Computed values

r2SCAN+rVV10 gives the band of the Ge-Si stretch of SiH3 bonded to Ge (mixed with the motion of the slab's own bonds; one mode per cell) at the reacting site after the step SiH4(g) → SiH3* + H* (at neighbouring atoms of two dimers in one row (bare Si and bare Ge)) on bare silicon (001) surface with a 2×1 reconstruction (2.4 nm² cell) (remark: the product may have lower forms) a harmonic frequency ω of 352 cm⁻¹ and a ν̃_harm with H replaced by ²H of 340 cm⁻¹.